DFT results

[r2SCAN+rVV10] ZrSe2/Sb2Te3 vdW heterojunction: binding energy between the layers = 14.9 meV/Å^2, separation between the two sheets = 3.47 Å, interface dipole = 0.209 eV
[r2SCAN+rVV10] WS2/MoSi2N4 vdW heterojunction: binding energy between the layers = 19.6 meV/Å^2, separation between the two sheets = 3.30 Å, interface dipole = 0.121 eV